Computed values

ZrCrGe [P-62m, no. 189], (10-10) surface plane, 17.5 Å thick / PBEsol+DMFT / largest lasting magnetic moment of any d shell in the paramagnetic regime 3.529 Bohr magnetons / largest instantaneous d-shell magnetic moment 3.775 Bohr magnetons
V2MoSe6 [C2/m], sheet, 1 layer / PBEsol+DMFT / largest lasting magnetic moment of any d shell in the paramagnetic regime 0.185 Bohr magnetons / largest instantaneous d-shell magnetic moment 1.819 Bohr magnetons